DFT results

Calculations on a bilayer of PtSSe (Se-Pt-S from the bottom) on GaS sliding from AbbA BaC to AbbA CbA stacking (atomic planes listed from the bottom, A/B/C for anions, layers strained to share one in-plane unit cell) with r²SCAN+rVV10 (remark: not checked against measurements; the shear stress is rough) yield a peak interlayer shear stress (out of AbbA BaC stacking) of 318 MPa. With r²SCAN on r²SCAN+rVV10 geometries, we obtain for the adsorbed product of the step O-H* + O-Hf(C5H5)(NMe2)2* → (O)2Hf(C5H5)(NMe2)* + HNMe2 (earlier: HfCp(NMe2)3 binds at O-H and loses NMe2 as HNMe2) on hydroxylated hexagonal La₂O₃(0001) (10.0 OH/nm²) (areal coverage of 0.83 per square nanometer) (remark: one of several forms of this termination; the surface is metastable, as it has a lower form; the product may have lower forms) an E_vac(with adsorbate) − E_vac(without adsorbate) of 0.34 eV. With r²SCAN+rVV10, we obtain for layered hexagonal (held flat) Zn0.67Mg0.33O with S on 8.33% of the anion sites (stress-free, one quasi-random Zn32Mg16O44S4 cell) a mean qB(Zn) of 1.26 e, a mean qB(Mg) of 1.74 e, a mean qB(S) of -1.04 e and a mean qB(O) of -1.45 e. Calculations on interstitial He at the Si-core 90° Lomer dislocation in SiC (silicon carbide) (space group F4̄3m) (Burgers vector 1/2⟨110⟩, line along ⟨110⟩, glide plane (001), core structure: 5/7 ring, one defect per 12.3 Å of line) with r2SCAN (remark: the crystal between the cell's cores is strongly sheared) yield a nearest-neighbour distance of He in the bulk, charge state 0 of 1.94 Å, a Löwdin atomic charge on He in the bulk (q = 0) of 0.14 e and a bulk defect relaxation volume (q = 0) of 3.9 Å^3. With harmonic transition-state theory on RPBE//rev-vdW-DF2, we obtain for Ru(CH₂CHCHCH₂)(CO)₃* → Ru(CO)₃* + CH₂CHCHCH₂* on NH/Ru(0001) (NH precoverage = 7.5 nm⁻²) (surface cell area 1.59 nm²) (remark: the layer has a lower arrangement that the search missed; no saddle, and the path may rise further; may be too fast, as any rise to the separated fragments isn't counted) a log10 γ (reaction probability per gas-phase collision with the surface, no blocking by the layer, 300 °C) of -10.4. With r2SCAN, we obtain for S on O's site next to a vacancy of O in monoclinic HfO2 (space group P21/c) (in its lowest form at each charge) (remark: the supercell may bias an open shell's anisotropy; not checked against measurements) a lowest eigenvalue of the elastic dipole tensor in charge state +1, with the Fermi level at the VBM (positive for lattice expansion) of -2.5 eV, an intermediate principal double-force moment of the defect (elastic dipole, positive = expansive), charge +1, Fermi level at the top of the valence band of 7.7 eV and a highest principal component of the elastic dipole tensor, P_max (charge state +1, Fermi level at the valence band maximum, positive for expansion of the host) of 12.6 eV. Calculations on the reaction O-GaEt2* + NH2 → O-GaEt(CH2CH2)* + NH3 (hydrogen abstraction by a radical; following O-H* + GaEt3 → O-GaEt2* + C2H6; the grafted Ga is bonded to one O and one OH of the surface) on α-cristobalite SiO2(101) with 4.9 single silanols per nm² (1.63 nm² cell) with transition-state theory on HSE06-D3(BJ)//r²SCAN+rVV10 (remark: not checked against measurements; depends by tenths of an eV on whether the radical is hydrogen-bonded; depends on whether the radical takes a hydrogen bond) yield a log10 k for the surface reaction of the adsorbed reactant (k in s⁻¹, 400 °C) of 10.2. With HSE06, we obtain for nitrogen substituting for oxygen in amorphous indium gallium zinc oxide (In:Ga:Zn = 4:1:1) (at an O site with original In–O bond lengths of 2.05, 2.18, 2.26 and 2.46 Å) (remark: a learned potential made the glass; not checked against measurements, and a related check on crystals missed; one site in one model) an energy change on filling the oxygen vacancy from ½N₂ (charge +2 before and -1 after, Fermi level at the conduction band edge, negative if favourable) of 2.58 eV. Calculations on the etch step *GaCl + *O + HCl(g) → *GaCl-Cl + *O-H (HCl splitting its H-Cl bond; once the site has reacted with 1 HCl) on unpassivated surface of amorphous InGaZnO₄ (Ga site with starting neighbours O 1.82 Å, O 1.85 Å, O 1.87 Å, Cl 2.14 Å, cell area 1.16 nm²) with HSE06-D3(BJ)//r²SCAN+rVV10 (remark: not checked against measurements; one patch of a glass that a learned potential made; other bonds change too) yield an energy of reaction from isolated reactants to product at the most favorable site sampled of -1.04 eV. Calculations on the gas-phase ligand exchange VCl4 + AlI3 → VCl3I + AlClI2 with ωB97M-V//ωB97X-D3(BJ) (remark: not checked against measurements) yield an enthalpy of reaction at 298 K of -6.1 kJ/mol, a ΔG of reaction at 100 °C and 1 bar of -14.2 kJ/mol, a ΔG of reaction at 200 °C and 1 bar of -16.3 kJ/mol, a ΔG of reaction at 300 °C and 1 bar of -18.4 kJ/mol and a ΔG of reaction at 400 °C and 1 bar of -20.6 kJ/mol. With RPBE on r²SCAN geometries, we obtain for one impact of a neutral 50 eV Ar atom on bare amorphous Al2O3 (incident along the normal, aimed at a point 0.1 Å from the highest Al atom, on a line that passes 0.10 Å from Al 0.5 Å below the top and 1.69 Å from O at the top, slab at 0 K) (remark: not checked against measurements; one trajectory, not a mean; a learned potential made the glass; too near zero to tell its sign) an E_final − E_initial (relaxed slab + outgoing species at rest vs. untouched slab + free projectile) of 0.22 eV. With LAK ΔSCF on r²SCAN geometries, we obtain for the O atom (of those within 4 Å) whose 1s level changes most at an O vacancy holding one H (charge -1; with two electrons trapped on metals) in amorphous Ga-Zn oxide (Ga:Zn = 2:1) (remark: not checked against measurements; a learned potential made the glass; some sites may ionize in a larger cell; some sites include a lasting rearrangement of the glass) an O 1s binding energy shift scatter (1σ, 26 sites) of 0.41 eV. With RPBE//r²SCAN+rVV10, we obtain for the reaction N-AlEt2* + NH3 + NH3 → N-AlEt(NH2)* + C2H6 + NH3 (co-reactant's ligand exchange; following N-H* + AlEt3 → N-AlEt2* + C2H6; the grafted Al is bonded to one N and two NH2 of the surface) on β-Si₃N₄(0001) surface with 6.0 NH₂/nm² and 6.0 NH/nm² (1.50 nm² supercell) (remark: not checked against measurements; includes a rearrangement of the surface; other bonds change too) a coadsorption energy of both molecules in the pre-reaction state, negative when bound of -1.00 eV. With PBEsol at r²SCAN's lattice, we obtain for In on Ga's site next to interstitial F in wurtzite GaN (space group P63mc) (charge -1, Cs symmetry, local vibrational mode: the 2nd highest of 7 found about its light atoms, mostly of atoms other than the defect's F) (remark: further local modes may be missing) a harmonic vibrational wavenumber of 798 cm^-1. Calculations on Sc(Me-amd)3 adsorbed on Al/Sc-terminated Al3Sc(111) precovered with 2.0 Me-amd per nm² (2.03 nm² cell, Me-amd: N,N'-dimethylacetamidinate) with rev-vdW-DF2 (remark: this method missed its lab check on clean surfaces; it binds differently on the clean surface) yield a change in adsorbate binding energy from the clean surface (positive = weakened, negative = strengthened) of 1.83 eV. With r²SCAN on HSE06 geometries, we obtain for a nearest-neighbor Ca_Ga–Al_Ga pair in monoclinic gallium oxide (charge 0, spin 1/2, on the Ga site with 6 O at a mean 2.00 Å and the Ga site with 6 O at a mean 2.00 Å, about C1 symmetry, nucleus: Ga with 4 O at 1.81 to 1.92 Å, 1.92 Å from the atom with the most spin) (remark: the isotropic part lacks core polarization; in a test radical the isotropic part was over 25% off the all-electron value) an A_iso(⁶⁹Ga) of -69.8 MHz and a b(⁶⁹Ga) (axial hf term, A∥ = a + 2b) of 1.57 MHz.